Crystal	Symmetry	System	Theory	Ionization energy [eV]
C16H26Cu2N4O12(010) surface	P-1	H (out of H2O) termination above a half-occupied layer of H, C, HO (out of H2O) and H, from the bulk band edges	r2SCAN+rVV10	4.80
CaCu2O4(111) surface	Pmna	O termination above Cu, from the bulk band edges	r2SCAN	6.43
Zn2Fe3RhO8	R-3m	(01-12) surface, ending in half a plane of Zn over Fe2O4, from the bulk band edges	HSE06	6.14
Ni4Sb4Ti3(110) surface	I-42m	Ni termination above Ti2Sb2, from the bulk band edges	HSE06	4.63
MgCl2·H2O(100) surface	Pnma	Cl termination above H, from the bulk band edges	r2SCAN+rVV10	7.94
Cs2Ge2Se5(110) surface	C2/c	Se termination above Cs, from the bulk band edges	r2SCAN+rVV10	5.17
Ca2CoO6Sb(010) surface	P2_1/c	2 O termination above Ca, from the bulk band edges	r2SCAN+U	6.75
LaCu3Fe4O12	Im-3	(100) surface, ending in half a plane of Fe over 2 O, from the bulk band edges	HSE06	7.25
AlPSSe3(1-11) surface	P1	a half-occupied layer of Se termination above AlP, from the bulk band edges	HSE06	7.53
Cr2K2O8Sr(01-15) surface	R-3m	O termination above 2 O, from the bulk band edges	HSE06	7.93
AsCuIn2Te2(100) surface	I-4m2	AsCuIn2Te2 termination above AsCuIn2Te2, from the bulk band edges	r2SCAN+rVV10	4.71
F6GaRh(10-14) surface	R-3	2 F termination above GaRhF2, from the bulk band edges	HSE06	10.02
H4Na2O7Te2(101) surface	P-1	TeO termination above O, from the bulk band edges	HSE06	6.84
CuRhS4Sn(011) surface	Imma	a half-occupied layer of Sn termination above Cu, from the bulk band edges	r2SCAN	5.19
MoO6Si2(110) surface	C2/c	O termination above MoO, from the bulk band edges	HSE06	5.71
AgCuSiTe4Zn(001) surface	I-4	Cu (out of AgCu) termination above 2 Te, from the bulk band edges	r2SCAN+rVV10	4.59
Mg2S2SeZn(100) surface	Cmc2_1	S termination above Mg, from the bulk band edges	HSE06	6.83
Cl10K4ORu2(001) surface	I4/mmm	a half-occupied layer of K termination above Cl, from the bulk band edges	r2SCAN+rVV10	5.29
GeHf3O8(001) surface	I-42m	2 O termination above 2 Hf, from the bulk band edges	HSE06	8.91
Mo3O12Rb2Se(0001) surface	P6_3	Rb termination above 3 O, from the bulk band edges	r2SCAN	6.51
Nb2O9Sr3Zn(10-11) surface	P-3m1	a half-occupied layer of ZnO2 termination above SrO, from the bulk band edges	HSE06	6.69
CsBiGeS4	P21/c	(001) surface, ending in Cs over S, from the bulk band edges	HSE06	4.29
TiO(SO4)·H2O	P212121	(001) surface, ending in O over OH, from the bulk band edges	HSE06	8.58
Ba6Ni5O15(11-20) surface	R32	2 Ba termination above BaO2, from the bulk band edges	r2SCAN+U	3.22
La3Si6N11	P4bm	(111) surface, ending in 2 N over 2 Si, from the bulk band edges	HSE06	6.31
Lu2O4Sr(001) surface	Pnma	O termination above O and Sr, from the bulk band edges	r2SCAN	5.34
C6H3B3F9K3	P-1	(001) surface, ending in F over F and B, from the bulk band edges	r2SCAN+rVV10	6.90
K6Na3AlSb4	P63/mmc	(0001) surface, ending in half a plane of K over Sb, from the bulk band edges	HSE06	2.83
Hf2NiRuSb2(001) surface	I-42d	Hf2Sb2 termination above NiRu, from the bulk band edges	r2SCAN	3.81
Ru2CrGe	Fm-3m	(110) surface, ending in Ru2CrGe over Ru2CrGe, from the bulk band edges	r2SCAN	4.08
Ag2S2SnTe(010) surface	Imm2	Ag termination above S, from the bulk band edges	r2SCAN+rVV10	5.31
Ba2SeTe(10-14) surface	R-3m	Ba2SeTe termination above Ba2SeTe, from the bulk band edges	r2SCAN+rVV10	4.49